Calculated properties

Compound & System & Functional & Remark & Lowest-formation-energy charge state across the whole amorphous InGa$_3$Zn$_2$O$_8$ band gap [e] \\
\hline
H_i near the a-HfO$_2$/a-InGa$_3$Zn$_2$O$_8$ interface & 3.3 Å into the amorphous InGa3Zn2O8 from interface 2, bonded to 1 O at charge +1, bonded to 1 O at charge -1 & HISS & one site in one model; shallow levels aren't counted; includes a wider rearrangement of the stack; its depth differs with its charge & 1 \\
an O vacancy near the interface of amorphous Al2O3 on amorphous InGa3Zn2O8 & 0.7 Å into the amorphous Al2O3 from interface 1 & HSE06 & one site in one model; shallow levels aren't counted; a lower structure may be missing & 2 \\